Calculations on Y2ScIn in P21/m with r2SCAN yield a bulk modulus B of 54 GPa. With r2SCAN, we obtain for the (110) surface plane of Cd3 O8 V2 in Pmc21 (remark: perhaps lowered by a distortion) a specific surface energy of 0.79 J/m2. Calculations on Cu1 Hf1 S3 Tl1 in Cmcm with r2SCAN+rVV10 yield a computed minimum vertical gap between the valence and conduction bands of 1.04 eV. Calculations on the (001) surface plane of In2 K1 Pt2 in I4/mmm with r2SCAN+rVV10 yield a specific surface energy of 0.89 J/m2. Calculations on Cu1 Si1 Y1 in P63/mmc with PBEsol yield a bulk modulus B of 104 GPa. Calculations on AgAl3As2Te2 in P-4m2 with DD-RSH-CAM with spin-orbit coupling yield a computed difference between the lowest direct and fundamental band gaps (E_dir − E_g) in DD-RSH-CAM of 0.02 eV. Calculations on Fe1 O6 Si2 Zn1 in C2/c with HSE06 yield a computed band gap of 2.87 eV. With vdW-DF3-opt2, we obtain for As1 I2 La2 in P-3m1 a computed band gap of 0.00 eV.